First-principles data

M-phase (P21/c) ZrO2 (111) film with 6 layers of metal ions and vacuum on both sides, bare, doped with 1 La for Zr and 1 interstitial H per 49 Å² cell, dopants in the middle layers by LDA on r2SCAN+rVV10 geometries (remark: not checked against measurements) -> solution energy (taking up hexagonal La2O3 and H2O and giving off monoclinic ZrO2) 0.409 eV per La, magnitude of the change on doping in the vacuum-level step 0.03 eV
substrate-free Hf0.5Zr0.5O2 film 6 cation layers thick, cut parallel to the (101) plane of the tetragonal P42/nmc crystal, indexed on a 3.6 × 3.6 × 5.2 Å cell, Hf and Zr in alternate planes, bare, doped with 1 La for Hf and 1 F for O per 45 Å² cell, dopants in the middle layers by PBEsol on r2SCAN+rVV10 geometries (remark: not checked against measurements; the doped film is only metastable) -> solution energy (taking up hexagonal La2O3 and HF and giving off monoclinic HfO2 and H2O) -0.807 eV per La, magnitude of the change on doping in the vacuum-level step 0.18 eV